DFT results

DFT (r2SCAN) predicts that the (110) facet of ordered In₀.₁₂₅Ga₀.₈₇₅Sb (F4̄3m) has an adsorption energy of the undissociated CH₄ molecule with the r²SCAN meta-GGA of -0.09 eV.

DFT (r2SCAN) gives KBa2Ta2VO9 (P-3m1) a ρ of 7.36 g cm⁻³, an energy above the convex hull of competing phases of 2 meV atom⁻¹ and a cohesive energy E_c of 6.50 eV atom⁻¹.

DFT (r2SCAN) predicts that the (110) facet of Ba₃GaO (Pm3̄m) has a surface energy σ of 0.43 J m-2.

DFT (r2SCAN) predicts that Ruddlesden-Popper Sr₂ZrO₄ has a net spin moment of 0.00 μB per atom.

DFT (r2SCAN) predicts that the (011) surface of ZrGa2 (Imma) has a work function φ of 4.60 eV.

DFT (r2SCAN) predicts that Cs₃Bi₇O₉Te₃ (P6₃) has a formation energy per atom of -1.17 eV atom⁻¹.

DFT (r2SCAN) predicts that CuGa₂AsS₂ (I4̄m2) has a ρ of 4.74 g cm⁻³, an energy above the convex hull of competing phases of 39 meV atom⁻¹ and a cohesive energy E_c of 3.63 eV atom⁻¹.

hybrid DFT (HSE06) gives NaGaSi2O6 (P43212) a calculated minimum direct energy gap of 6.22 eV.

DFT (r2SCAN) predicts that ordered Sn₀.₅Si₀.₅O₂ (I4₁md) has a ρ of 5.87 g cm⁻³, an energy above the convex hull of competing phases of 210 meV atom⁻¹ and a cohesive energy E_c of 5.45 eV atom⁻¹.

a hydrogen-like model (on r²SCAN+rVV10's band mass) predicts that Sc on Hf's site in HfNBr (Pmmn) (remark: a hydrogen-like estimate) has a defect acceptor level above the valence band edge of 0.06 eV and a min(E_T − E_V, E_C − E_T) for the deepest defect level of 0.06 eV.

r²SCAN+rVV10 predicts that LiTa4Se8 (P63/mmc) has a ρ of 8.21 g cm⁻³, a cohesive energy E_c of 5.39 eV atom⁻¹ and a total DOS at the Fermi energy of 0.328 per eV per atom.

DFT (r2SCAN) predicts that Ni₅Zn₃Ga₂ (C2/m) has an average volume per atom of 11.7 Å^3/atom.

DFT (r2SCAN) predicts that Hf₈O₁₅F₂ (P1̄) has a calculated band-gap energy of 4.66 eV.

r²SCAN+rVV10 predicts that η-TiNi₃ has a ρ of 8.24 g cm⁻³, an energy above the convex hull of competing phases of -101 meV atom⁻¹, a cohesive energy E_c of 5.38 eV atom⁻¹ and a total DOS at the Fermi energy of 0.17 per eV per atom.

DFT (r2SCAN) gives Ti2(CN2)N2 (Immm) a net spin moment of 0.00 μB per atom.

DFT (r2SCAN) gives Y₃InAs₄ (Pm3̄m) a formation energy per atom of -1.33 eV atom⁻¹.